{"formula": "Y2SiSe", "sg": "P4/mmm", "case": "on the lattice of Sc2SiSe", "xc": "DFT (r2SCAN)", "density of states within about 0.2 eV of the Fermi energy [states/eV per atom]": 0.174, "Fermi-surface average of vF [10⁵ m/s]": 6.400, "directionally averaged bare plasma frequency [eV]": 3.478, "free-carrier plasma energy in the ab plane [eV]": 3.391, "Drude ħω_p (c-axis component) [eV]": 3.648, "⟨ρλ⟩ (orientational average) [10⁻¹⁶ Ω m²]": 29.57}
{"formula": "Mg3YAu4", "sg": "P4/mmm", "case": "on the lattice of Mg3YPd4", "xc": "MS2", "density of states within about 0.2 eV of the Fermi energy [states/eV per atom]": 0.389}
{"formula": "TaPd2", "sg": "Immm", "case": "-2.25% uniaxial strain along [001], other dimensions held", "xc": "DFT (r2SCAN)", "density of states within about 0.2 eV of the Fermi energy [states/eV per atom]": 0.546, "Fermi-surface average of vF [10⁵ m/s]": 5.459, "E(ε) − E(0) [meV atom⁻¹]": 9.431, "tension-positive uniaxial stress [GPa]": -9.079}
{"formula": "Ba2MnO3", "sg": "Immm", "case": "on the lattice of Sr2MnO3", "xc": "rMS-RPBEl", "density of states within about 0.2 eV of the Fermi energy [states/eV per atom]": 0.139, "spin polarization near EF [%]": 5.46, "maximum spin magnetic moment on a single atom [Bohr magnetons]": 3.077}
{"formula": "Ti4CoSi", "sg": "I422", "xc": "hybrid DFT (HSE06)", "density of states within about 0.2 eV of the Fermi energy [states/eV per atom]": 0.849}
{"formula": "TiVW", "sg": "I4mm", "xc": "DFT (r2SCAN)", "density of states within about 0.2 eV of the Fermi energy [states/eV per atom]": 1.399, "Fermi-surface average of vF [10⁵ m/s]": 3.181}
{"formula": "ReRhCoSi", "sg": "F-43m", "case": "on the lattice of MnRhCoSi", "xc": "DFT (r2SCAN)", "density of states within about 0.2 eV of the Fermi energy [states/eV per atom]": 0.814, "Fermi-surface average of vF [10⁵ m/s]": 2.872, "spin polarization near EF [%]": -30.92, "maximum spin magnetic moment on a single atom [Bohr magnetons]": 1.802}
{"formula": "Ti5Cu3", "sg": "Im-3m", "xc": "HSE12", "density of states within about 0.2 eV of the Fermi energy [states/eV per atom]": 1.106}
{"formula": "Zr2FeIn", "sg": "P4/mmm", "xc": "hybrid DFT (HSE06)", "remark": "doubtful: it relaxed to a cell whose proportions differ from the given one's by over 8%", "density of states within about 0.2 eV of the Fermi energy [states/eV per atom]": 0.399, "spin polarization near EF [%]": 19.89, "maximum spin magnetic moment on a single atom [Bohr magnetons]": 2.616}
{"formula": "YTaC2", "sg": "R-3m", "xc": "DFT-LDA", "density of states within about 0.2 eV of the Fermi energy [states/eV per atom]": 0.171, "Fermi-surface average of vF [10⁵ m/s]": 5.094}
{"formula": "SrAu2Sn2", "sg": "P2_1/m", "xc": "TPSS", "density of states within about 0.2 eV of the Fermi energy [states/eV per atom]": 0.442}
{"formula": "Nb2AlC MAX phase", "xc": "DFT (r2SCAN)", "density of states within about 0.2 eV of the Fermi energy [states/eV per atom]": 0.377}
{"formula": "TiNiIn", "sg": "P63/mmc", "xc": "DFT-LDA", "density of states within about 0.2 eV of the Fermi energy [states/eV per atom]": 0.705}
{"formula": "InAl2BSb4", "sg": "R3m", "xc": "DFT-LDA", "density of states within about 0.2 eV of the Fermi energy [states/eV per atom]": 0.059}
{"formula": "Rb2NaBeF6", "sg": "Fm-3m", "xc": "LAK", "remark": "doubtful: the average over energy may be far from the value at the Fermi level itself, and can even change the other way", "density of states within about 0.2 eV of the Fermi energy [states/eV per atom]": 1.365}
{"formula": "T′-phase La2CuO4", "case": "-2.25% biaxial strain in the (100) plane", "xc": "DFT (r2SCAN)", "density of states within about 0.2 eV of the Fermi energy [states/eV per atom]": 0.113, "E(ε) − E(0) [meV atom⁻¹]": 9.565, "mean in-plane stress σ∥ (positive = tensile) [GPa]": -4.976}
{"formula": "Pd7Ag", "sg": "Fm-3m", "xc": "PBEsol+SOC", "remark": "doubtful", "density of states within about 0.2 eV of the Fermi energy [states/eV per atom]": 1.550}
{"formula": "LaRh2B2C", "sg": "I4/mmm", "xc": "DFT (PBEsol)", "density of states within about 0.2 eV of the Fermi energy [states/eV per atom]": 0.379}
{"formula": "ZrTe", "sg": "P-6m2", "xc": "OFR2", "density of states within about 0.2 eV of the Fermi energy [states/eV per atom]": 0.153, "Fermi-surface average of vF [10⁵ m/s]": 2.764}
{"formula": "AgTaWMo", "sg": "Cmm2", "xc": "hybrid DFT (HSE06)", "density of states within about 0.2 eV of the Fermi energy [states/eV per atom]": 0.565, "Fermi-surface average of vF [10⁵ m/s]": 5.603}
{"formula": "Ga2AlPSb2", "sg": "P3m1", "case": "-1% biaxial strain in the (10-10) plane", "xc": "DFT (r2SCAN)", "density of states within about 0.2 eV of the Fermi energy [states/eV per atom]": 0.025, "E(ε) − E(0) [meV atom⁻¹]": 2.138, "mean in-plane stress σ∥ (positive = tensile) [GPa]": -1.328}
{"formula": "WZn", "sg": "P2_1/m", "xc": "DFT (PBEsol)", "density of states within about 0.2 eV of the Fermi energy [states/eV per atom]": 0.324, "directionally averaged bare plasma frequency [eV]": 4.276, "⟨ρλ⟩ (orientational average) [10⁻¹⁶ Ω m²]": 16.26}
{"formula": "Zr3Ti3Ge2Sb", "sg": "P-62m", "xc": "DFT (r2SCAN)", "density of states within about 0.2 eV of the Fermi energy [states/eV per atom]": 0.421}
{"formula": "TiRhAg2", "sg": "I4/mmm", "xc": "rev-vdW-DF2", "density of states within about 0.2 eV of the Fermi energy [states/eV per atom]": 0.449, "Fermi-surface average of vF [10⁵ m/s]": 3.911}
{"formula": "LaRuGe3", "sg": "I4mm", "xc": "hybrid DFT (HSE06)", "density of states within about 0.2 eV of the Fermi energy [states/eV per atom]": 0.303}
{"formula": "VTe2", "sg": "R3m", "xc": "DFT-LDA", "density of states within about 0.2 eV of the Fermi energy [states/eV per atom]": 0.905, "Fermi-surface average of vF [10⁵ m/s]": 2.180, "spin polarization near EF [%]": -12.65, "maximum spin magnetic moment on a single atom [Bohr magnetons]": 0.438}
{"formula": "WGaAl2", "sg": "I4/mmm", "xc": "DFT (r2SCAN)", "density of states within about 0.2 eV of the Fermi energy [states/eV per atom]": 0.589, "Fermi-surface average of vF [10⁵ m/s]": 4.171}
{"formula": "CdNbPt2", "sg": "P4/mmm", "xc": "r2SCAN-L", "density of states within about 0.2 eV of the Fermi energy [states/eV per atom]": 0.423}
{"formula": "ZnAl3", "sg": "Cmmm", "xc": "DFT-LDA", "density of states within about 0.2 eV of the Fermi energy [states/eV per atom]": 0.337, "Fermi-surface average of vF [10⁵ m/s]": 12.06}
{"formula": "CrB-type ZrSi", "case": "+1% biaxial strain in the (010) plane", "xc": "OFR2", "density of states within about 0.2 eV of the Fermi energy [states/eV per atom]": 0.290, "E(ε) − E(0) [meV atom⁻¹]": 3.485, "mean in-plane stress σ∥ (positive = tensile) [GPa]": 3.207}
{"formula": "YTe", "sg": "P4/nmm", "xc": "r2SCAN+SOC", "density of states within about 0.2 eV of the Fermi energy [states/eV per atom]": 0.486, "Fermi-surface average of vF [10⁵ m/s]": 5.581}
{"formula": "Hf2Ga", "sg": "I4/mmm", "case": "on the lattice of Ti2Ga", "xc": "rSCAN", "density of states within about 0.2 eV of the Fermi energy [states/eV per atom]": 0.546, "Fermi-surface average of vF [10⁵ m/s]": 4.784}